Computed values

When a Si dangling bond (backed by three Si, a centre of the Pb family) with added NH2 near the interface of Si4O5N2 on Si(001) (0.9 Å into the Si from interface 1) is calculated with HISS (remark: one site in one model; the site was built around H, so may be tight; a lower structure may be missing; not checked against measurements), the energy of the passivation reaction with N2 and H2 molecules as atom reservoirs, Fermi level at the mid-gap of Si, exothermic < 0 is -1.09 eV and the reaction energy ΔE of defect + NH3 → passivated defect + 1/2 H2 (Fermi level at Si midgap, negative when exothermic) is 0.13 eV. We ran HSE06 on a single oxygen vacancy with an added NH unit near the amorphous SiO2/amorphous InGaZnO4 heterointerface (1.6 Å into the amorphous SiO2 from interface 1) (remark: one site in one model; not checked against measurements) and found that its passivation reaction energy (negative if exothermic) exchanging atoms with N2 molecules and H2 molecules, Fermi level at mid-gap of amorphous InGaZnO4 is 0.34 eV and its passivation reaction energy (negative if exothermic) from NH3, releasing H2, Fermi level at mid-gap of amorphous InGaZnO4 is 1.45 eV. We ran r2SCAN on an O vacancy with added NH near the interface of Al2O3 on GaN(0001) (0.8 Å into the amorphous Al2O3 from interface 1, the Ga face, (0001), of GaN against Al2O3) (remark: one site in one model; a lower structure may be missing; not checked against measurements) and found that its passivation energy with atoms taken from or released to N2 and H2 molecules, E_F at mid-gap of GaN (negative exothermic) is -2.25 eV and its passivation reaction energy (negative if exothermic) from NH3, releasing H2 (Fermi level at mid-gap of GaN) is -1.26 eV. We ran HISS on a V_O–NH complex near the o-HfO2(100)/a-SiO2 interface (0.3 Å into the orthorhombic HfO2 from interface 1) (remark: one site in one model; not checked against measurements) and found that its passivation reaction energy (negative if exothermic) exchanging atoms with N2 molecules and H2 molecules (Fermi level at mid-gap of orthorhombic HfO2) is -1.19 eV and its passivation reaction energy (negative if exothermic) from NH3, releasing H2 (Fermi level at mid-gap of orthorhombic HfO2) is 0.04 eV. When a Se vacancy with added NH near the interface of amorphous HfO2 on monolayer WSe2 (1.6 Å into the monolayer WSe2 from interface 1) is calculated with HISS (remark: one site in one model; not checked against measurements), the passivation reaction energy (negative if exothermic) exchanging atoms with N2 molecules and H2 molecules (Fermi level at mid-gap of monolayer WSe2) is -3.03 eV and the passivation reaction energy (negative if exothermic) from NH3, releasing H2 (Fermi level at mid-gap of monolayer WSe2) is -1.81 eV.